Computed values

hydroxylated monoclinic HfO2(-111) surface with 2.3 terminal and 2.3 bridging OH groups per nm², RuO4 adsorbed, 1.31 nm² cell, gas at 10 Pa
functional: transition-state theory on HSE06-D3(BJ)//r2SCAN+rVV10
remark: not checked against measurements
log10 of the equilibrium fractional coverage by the intact molecule, ignoring reactions (250 °C): -3.2

bare TiN(100), reaction WOCl4 → WOCl3* + Cl* at a full inhibitor layer of butanethiol (bound by BuSH → C4H9S* + ½ H2; 5.6 per nm²), less one molecule per cell,, 1.78 nm² cell
functional: optB88-vdW//r2SCAN+rVV10
remark: not checked against measurements; other bonds change too; the inhibitors move aside, over an unknown barrier; the reference layer relaxed to a lower form; the top may be a constrained point on the way into the layer
transition-state energy (relative to the separated reactants): -0.06 eV
shift of the transition-state energy by the inhibitor (inhibited less uninhibited surface, each at its best site): 3.87 eV

bare Ru(0001), tris(acetylacetonato)ruthenium adsorbed on a full inhibitor layer of acetic acid (bound by AcOH → C2H3O2* + ½ H2; 7.6 per nm²), less one molecule per cell,, 1.57 nm² cell
functional: transition-state theory on r2SCAN+rVV10
remark: not checked against measurements; with estimated vibrations
Arrhenius activation energy of molecular desorption (250 °C): 1.01 eV
log10 of the prefactor of molecular desorption in s⁻¹ (250 °C): 19.6
log10 of the rate constant of molecular desorption in s⁻¹ (150 °C): 7.5
log10 of the rate constant of molecular desorption in s⁻¹ (250 °C): 9.9
log10 of the rate constant of molecular desorption in s⁻¹ (350 °C): 11.4

clean W(110), reaction Mo(cht)(CO)3 → Mo(cht)(CO)2* + CO* (Mo(cht)(CO)3 = tricarbonyl(cycloheptatriene)molybdenum) at a full inhibitor layer of butanal (bound by butanal → C4H7O* + ½ H2; 4.0 per nm²), less one molecule per cell,, 1.48 nm² cell, gas at 10 Pa
functional: transition-state theory on optB88-vdW//r2SCAN+rVV10
remark: not checked against measurements; a higher saddle may lie on the way; a spectator ligand has slipped on or left its metal; from a constrained structure, not a true saddle; the inhibitors move aside, over an unknown barrier; the product can fall back, so it assumes a further step that takes 1 s; with estimated vibrations
log10 of the net rate per site in s⁻¹, ignoring competing reactions (150 °C): -0.5
log10 of the net rate per site in s⁻¹, ignoring competing reactions (250 °C): -0.5
log10 of the net rate per site in s⁻¹, ignoring competing reactions (350 °C): -0.5

methylated a-SiO2 (SiOCH model) with 2.8 Si-CH3 and 1.4 OH per nm², reaction Co(CO)3(NO) → Co(CO)2(NO)* + CO at a full inhibitor layer of (dimethylamino)trimethylsilane (bound by SiMe3(NMe2) + H* → SiC3H9* + C2H7N; 0.7 per nm²), 1.45 nm² cell
functional: optB88-vdW//r2SCAN+rVV10
remark: not checked against measurements; from a constrained structure, not a true saddle; one patch of a glass that a learned potential made; the slab may have a lower form
transition-state energy (relative to the separated reactants): 0.66 eV
activation barrier (from the adsorbed state): 1.39 eV
shift of the transition-state energy by the inhibitor (inhibited less uninhibited surface, each at its best site): -0.14 eV

amorphous Si3N4 surface with 4.3 NH2 nm⁻² and 4.3 NH nm⁻², reaction Mo(CO)6 → MoC6O6(NH2)* (in which the surface's Si-N bond parts, with what it took from the surface in brackets) at a full inhibitor layer of octylphosphonic acid (bound by OctPO3H2 + NH2* → PC8H18O3* + NH3; 4.3 per nm²), 1.16 nm² cell, gas at 10 Pa
functional: transition-state theory on optB88-vdW//r2SCAN+rVV10
remark: not checked against measurements; from a constrained structure, not a true saddle; its edge-sharing tetrahedra may be unusually reactive; one patch of a glass that a learned potential made; other bonds change too; the slab has a lower form; with estimated vibrations
log10 of the rate constant of the reaction from the adsorbed state in s⁻¹ (250 °C): -70.0

amorphous Al2O3 with 7.2 OH per 100 Å² of surface, bis(acetylacetonato)dioxomolybdenum adsorbed on a full inhibitor layer of (dimethylamino)trimethylsilane (bound by SiMe3(NMe2) + H* → SiC3H9* + C2H7N; 2.7 per nm²), 1.11 nm² cell, gas at 10 Pa
functional: transition-state theory on optB88-vdW//r2SCAN+rVV10
remark: not checked against measurements; one patch of a glass that a learned potential made; the slab has a lower form; with estimated vibrations
log10 of the equilibrium fractional coverage by the intact molecule, ignoring reactions (250 °C): -4.2

clean Cu(110), reaction MoO2Cl2 → MoO2Cl* + Cl* at a full inhibitor layer of aniline (bound by aniline → C6H6N* + ½ H2; 3.7 per nm²), 1.08 nm² cell
functional: r2SCAN+rVV10
remark: not checked against measurements; an inhibitor lifts off the surface, over an unknown barrier; includes a rearrangement of the surface; the inhibitors move aside, over an unknown barrier; the top may be a constrained point on the way into the layer
transition-state energy (relative to the separated reactants): 0.46 eV

clean Mo(110), tris(tert-butoxy)(hydroxy)silane adsorbed on a full inhibitor layer of aniline (bound by aniline → C6H6N* + ½ H2; 2.6 per nm²), 1.54 nm² cell
functional: rev-vdW-DF2//r2SCAN+rVV10
remark: not checked against measurements
molecular adsorption energy (negative if bound): -0.84 eV